Computed values

## ZnCd5Se2Te4 (space group P3m1)
DFT-r2SCAN results
calculated density: 5.609 g cm⁻³
mean nearest-neighbour (NN) spacing: 2.697 Å
unit-cell parameter a: 4.478 Å
c lattice constant: 22.09 Å
mean bond length at the Se site for 4-fold coordination: 2.669 Å

## BeCu2SiS4 (space group Amm2)
DFT-r2SCAN results
calculated density: 3.648 g cm⁻³
mean nearest-neighbour (NN) spacing: 2.146 Å
unit-cell parameter a: 3.538 Å
b lattice parameter: 7.118 Å
c lattice constant: 10.57 Å
mean bond length at the S site for 4-fold coordination: 2.217 Å

## MnCoRu4Sb2 (space group P4/mmm), (2+2) SL
DFT-PBEsol results
remark: not the ground state
calculated density: 10.96 g cm⁻³
mean nearest-neighbour (NN) spacing: 2.634 Å
unit-cell parameter a: 4.289 Å
c lattice constant: 12.55 Å
mean bond length at the Mn site for 8-fold coordination: 2.670 Å
mean bond length at the Co site for 8-fold coordination: 2.646 Å

## YAgTe2 (space group P-3m1)
DFT-HSE06 results
calculated density: 6.507 g cm⁻³
mean nearest-neighbour (NN) spacing: 3.059 Å
unit-cell parameter a: 4.346 Å
c lattice constant: 7.050 Å
mean bond length at the Y site for 6-fold coordination: 3.083 Å
experimental value: YAgTe2 (trigonal, CuScS2 type, P3m1): density 6.6 g/cm³ (X-ray)

## Ti2CoRhCu2 (space group Amm2), (1+1) SL
DFT-r2SCAN results
calculated density: 8.117 g cm⁻³
mean nearest-neighbour (NN) spacing: 2.535 Å
unit-cell parameter a: 3.949 Å
b lattice parameter: 3.163 Å
c lattice constant: 12.60 Å
mean bond length at the Co site for 10-fold coordination: 2.616 Å

## CsRbC2N2 (space group Pc), (2+2) SL
DFT-HSE06 results
calculated density: 3.058 g cm⁻³
mean nearest-neighbour (NN) spacing: 1.830 Å
unit-cell parameter a: 4.196 Å
b lattice parameter: 11.51 Å
c lattice constant: 6.097 Å
lattice parameter β (conventional cell): 94.25 degrees

## ordered Ba0.5Sr0.5O (space group P-6m2), (1+1) SL
DFT-HSE06 results
calculated density: 5.734 g cm⁻³
mean nearest-neighbour (NN) spacing: 2.631 Å
unit-cell parameter a: 3.661 Å
c lattice constant: 6.410 Å
mean bond length at the Ba site for 6-fold coordination: 2.697 Å
mean bond length at the Sr site for 6-fold coordination: 2.609 Å

## YBiO3 (space group P3m1), 1 + 1 superlattice
DFT-HSE06 results
calculated density: 7.941 g cm⁻³
mean nearest-neighbour (NN) spacing: 2.290 Å
unit-cell parameter a: 3.738 Å
c lattice constant: 5.976 Å
mean bond length at the Y site for 7-fold coordination: 2.375 Å
mean bond length at the Bi site for 7-fold coordination: 2.484 Å

## BaSrCaMg (space group Pm), (2+2) SL
DFT-PBEsol results
calculated density: 2.813 g cm⁻³
mean nearest-neighbour (NN) spacing: 3.624 Å
unit-cell parameter a: 8.358 Å
b lattice parameter: 4.175 Å
c lattice constant: 9.789 Å
lattice parameter β (conventional cell): 90.12 degrees

## HfV2As (space group Cmcm)
DFT-r2SCAN results
calculated density: 9.326 g cm⁻³
mean nearest-neighbour (NN) spacing: 2.527 Å
unit-cell parameter a: 3.408 Å
b lattice parameter: 9.695 Å
c lattice constant: 7.658 Å
mean bond length at the As site for 9-fold coordination: 2.559 Å

## ScTaIr2Sb2 (space group Pmn2_1)
DFT-r2SCAN results
calculated density: 11.60 g cm⁻³
mean nearest-neighbour (NN) spacing: 2.638 Å
unit-cell parameter a: 4.422 Å
b lattice parameter: 8.847 Å
c lattice constant: 6.248 Å
mean bond length at the Sc site for 10-fold coordination: 2.975 Å

## ScNi4Au (space group F-43m)
DFT-r2SCAN results
calculated density: 10.25 g cm⁻³
mean nearest-neighbour (NN) spacing: 2.523 Å
unit-cell parameter a: 6.760 Å
mean bond length at the Au site for 16-fold coordination: 2.833 Å
experimental value: a = 6.828 Å (MgSnCu4 type, X-ray powder diffraction)

## Eu2HFCl2 (space group P-4m2), (1+1) SL
DFT-PBEsol results
calculated density: 6.075 g cm⁻³
mean nearest-neighbour (NN) spacing: 2.617 Å
unit-cell parameter a: 3.978 Å
c lattice constant: 6.821 Å
mean bond length at the F site for 4-fold coordination: 2.430 Å
mean bond length at the H site for 4-fold coordination: 2.430 Å

## Hf4WRu (space group P4/mmm)
DFT-r2SCAN results
calculated density: 14.52 g cm⁻³
mean nearest-neighbour (NN) spacing: 2.822 Å
unit-cell parameter a: 3.312 Å
c lattice constant: 10.41 Å
mean bond length at the Hf site for 14-fold coordination: 3.128 Å

## HfZrFe7 (space group C2/m), 2 + 2 superlattice
DFT-PBEsol results
calculated density: 9.333 g cm⁻³
mean nearest-neighbour (NN) spacing: 2.492 Å
unit-cell parameter a: 4.756 Å
b lattice parameter: 8.250 Å
c lattice constant: 12.08 Å
lattice parameter β (conventional cell): 97.40 degrees

## NbVTe4 (space group P-3m1), (3+3) SL
rev-vdW-DF2 results
calculated density: 7.066 g cm⁻³
mean nearest-neighbour (NN) spacing: 2.751 Å
unit-cell parameter a: 3.649 Å
c lattice constant: 40.00 Å
mean bond length at the Nb site for 6-fold coordination: 2.802 Å
mean bond length at the V site for 6-fold coordination: 2.700 Å

## RhPtAg (space group P2/c), (2+2) SL
DFT-r2SCAN results
calculated density: 14.69 g cm⁻³
mean nearest-neighbour (NN) spacing: 2.704 Å
unit-cell parameter a: 6.975 Å
b lattice parameter: 5.511 Å
c lattice constant: 4.775 Å
lattice parameter β (conventional cell): 90.03 degrees

## Y2Co3Ru3Ni4 (space group P6/mmm), (1+1) SL
DFT-PBEsol results
calculated density: 8.747 g cm⁻³
mean nearest-neighbour (NN) spacing: 2.489 Å
unit-cell parameter a: 4.941 Å
c lattice constant: 8.013 Å
mean bond length at the Ru site for 8-fold coordination: 2.499 Å
mean bond length at the Co site for 8-fold coordination: 2.432 Å

## CuHg2GaSe2S2 (space group Cm), (2+2) SL
DFT-r2SCAN results
calculated density: 6.609 g cm⁻³
mean nearest-neighbour (NN) spacing: 2.401 Å
unit-cell parameter a: 11.74 Å
b lattice parameter: 8.040 Å
c lattice constant: 8.057 Å
lattice parameter β (conventional cell): 90.04 degrees

## Zn2Sn2Ge2P2BiAs (space group P1), (2+2) SL
DFT-r2SCAN results
calculated density: 6.095 g cm⁻³
mean nearest-neighbour (NN) spacing: 2.485 Å
unit-cell parameter a: 4.066 Å
b lattice parameter: 6.375 Å
c lattice constant: 18.12 Å
mean bond length at the As site for 4-fold coordination: 2.604 Å

## TaCo2 (space group Cmmm)
DFT-r2SCAN results
calculated density: 13.30 g cm⁻³
mean nearest-neighbour (NN) spacing: 2.517 Å
unit-cell parameter a: 3.659 Å
b lattice parameter: 11.41 Å
c lattice constant: 3.574 Å
mean bond length at the Co site for 12-fold coordination: 2.591 Å
experimental value: TaCo2 (α, MgZn2 type, P63/mmc): density 12.73 g/cm³ (X-ray density, X-ray diffraction)

## PdCuIn2Bi (space group P3m1)
DFT-r2SCAN results
calculated density: 9.365 g cm⁻³
mean nearest-neighbour (NN) spacing: 2.799 Å
unit-cell parameter a: 4.514 Å
c lattice constant: 6.116 Å
mean bond length at the Cu site for 11-fold coordination: 2.992 Å

## MgCdHg2Se4 (space group Pmm2)
DFT-HSE06 results
calculated density: 6.202 g cm⁻³
mean nearest-neighbour (NN) spacing: 2.636 Å
unit-cell parameter a: 4.335 Å
b lattice parameter: 4.336 Å
c lattice constant: 12.16 Å
mean bond length at the Hg site for 4-fold coordination: 2.674 Å

## HfTiV6 (space group P21/m), 2 + 2 superlattice
DFT-r2SCAN results
calculated density: 7.426 g cm⁻³
mean nearest-neighbour (NN) spacing: 2.582 Å
unit-cell parameter a: 6.066 Å
b lattice parameter: 3.051 Å
c lattice constant: 12.86 Å
lattice parameter β (conventional cell): 92.00 degrees